First-principles data

SnGeSeTe [P4/mmm] by SCAN (remark: doubtful: it includes the strain energy of another functional's geometry) => E$_f$ -0.1 eV atom⁻¹
WTi$_3$Si$_8$ [Amm2] by GGA-PBEsol => E$_f$ -0.5 eV atom⁻¹
GaInNi$_8$La$_2$ [P$\bar{6}$m2] by r²SCAN => E$_f$ -0.3 eV atom⁻¹
Bi$_2$K [Fd$\bar{3}$m] by SevenNet-l3i5 (machine-learned potential) => E$_f$ -0.3 eV atom⁻¹
Pb3HgSe4 [R3m] by GGA-PBEsol => E$_f$ -0.3 eV atom⁻¹
Ga$_4$CdAs$_4$S [R3m] by r²SCAN => E$_f$ -0.5 eV atom⁻¹
Li2ScTaCo4 [R-3m] by GGA-PBEsol (remark: doubtful: it includes the strain energy of another functional's geometry) => E$_f$ 0.0 eV atom⁻¹
BAl$_2$AsSb$_2$ [P3m1] by MS2 => E$_f$ 0.0 eV atom⁻¹
Cd3HgZnSe5 [Cm] by GGA-PBEsol => E$_f$ -0.5 eV atom⁻¹
AlGa$_2$P$_2$Sb [I$\bar{4}$m2] by GGA-PBE => E$_f$ -0.3 eV atom⁻¹
fluorite silicon(IV) oxide by BLYP => E$_f$ -1.5 eV atom⁻¹ [experimental value: SiO2 (low-temperature quartz, P3121): formation enthalpy = -911.5 kJ/mol (298 K)]
Al$_3$Ga$_2$As$_4$Sb [R3m] by GGA-PBE => E$_f$ -0.3 eV atom⁻¹
Ga6Al2TeSe7 [P3m1] by r²SCAN+D3(BJ) => E$_f$ -0.7 eV atom⁻¹
Sn$_2$PdAu [P$\bar{3}$m1] by vdW-DF-cx => E$_f$ -0.3 eV atom⁻¹
BiVSe4 [P-6m2] by optB88-vdW (remark: doubtful: it includes the strain energy of another functional's geometry) => E$_f$ -0.2 eV atom⁻¹
AgCoCuNb [Pmmm] by GGA-PBEsol => E$_f$ 0.2 eV atom⁻¹
Co$_6$WTa [P$\bar{6}$m2] by SevenNet-l3i5 (machine-learned potential) => E$_f$ -0.2 eV atom⁻¹
CdHgZn2Te4 [P3m1] by PET-OMAD-S (machine-learned potential) => E$_f$ -0.3 eV atom⁻¹
In3P2As [P3m1] by GGA-PBEsol => E$_f$ -0.2 eV atom⁻¹
Hf$_2$SiC [P4/mmm] by PET-OMAD-S (machine-learned potential) => E$_f$ -0.4 eV atom⁻¹
Ca2NiH4 [Cmmm] by GGA-PBE (remark: doubtful: it includes the strain energy of another functional's geometry) => E$_f$ -0.4 eV atom⁻¹
BiTaSe4 [Cmmm] by PBEsol+D3(BJ)-ATM+SOC (remark: doubtful: it includes the strain energy of another functional's geometry) => E$_f$ -0.2 eV atom⁻¹
Mn$_2$ZnTe$_4$ [Fd$\bar{3}$m] by PET-OMat-S (machine-learned potential) => E$_f$ -0.3 eV atom⁻¹
InAl2Sb3 [Cm], Cm order with 44% unlike pairs by vdW-DF (remark: doubtful: it includes the strain energy of another functional's geometry) => E$_f$ -0.2 eV atom⁻¹
MnMg$_2$As$_2$O$_8$ [P2$_1$/c] by PBE+U => E$_f$ -2.3 eV atom⁻¹
CuCo [P6$_3$/mmc] by GGA-PBEsol (remark: doubtful: it includes the strain energy of another functional's geometry) => E$_f$ 0.2 eV atom⁻¹
ordered WS$_{0.75}$Se$_{1.25}$ [P3m1] by DFT-LDA (remark: doubtful: it includes the strain energy of another functional's geometry) => E$_f$ -0.8 eV atom⁻¹
KNa$_2$S$_3$ [Amm2] by GGA-PBE => E$_f$ -0.8 eV atom⁻¹
Ga₆InAlN₈ [P4̄2m, No. 111] by PET-OMAD-S (machine-learned potential) => E$_f$ -0.6 eV atom⁻¹
Pb3ZrTi2O9 [P4mm] by GGA-PBEsol => E$_f$ -2.4 eV atom⁻¹
BiAlZn$_6$ [R$\bar{3}$m] by PET-MAD-S 1.6 (machine-learned potential) => E$_f$ 0.1 eV atom⁻¹
PbGe$_2$Te$_2$Se [P1] by DFT-LDA (remark: doubtful: it includes the strain energy of another functional's geometry) => E$_f$ -0.2 eV atom⁻¹